Simulation summary

W3PN2 (space group R32, #155) | GGA-PBEsol (remark: doubtful: the cell and its end members may not have kept one structure) | enthalpy of mixing ΔH_mix from the P-6m2 end members WN and WP: 262.4 meV/atom